Si(111), with one OH on each top Si atom, etch step (*Si)3Si(OH) + HBr(g) → (*Si)3SiBr + H2O(g) (HBr replacing OH), 1.15 nm² cell; HSE06-D3(BJ)//r²SCAN+rVV10 (remark: r2SCAN+rVV10 missed its lab check on barriers; a higher saddle may lie on the way; the saddle covers only a later part of the step); activation barrier (from the start of the path): 0.58 eV; transition-state energy (relative to the separated reactants): -0.08 eV
amorphous SiO2 film surface with an areal OH density of 4.1/nm², reaction O-H* + ZrCl4 → O-ZrCl3* + HCl, 1.45 nm² surface unit cell; ωB97M-V//r²SCAN+rVV10 (remark: r2SCAN+rVV10 missed its lab check on barriers; one patch of a glass that a learned potential made; the slab has a lower form); activation barrier (from the adsorbed state): 0.73 eV; transition-state energy (relative to the separated reactants): -0.69 eV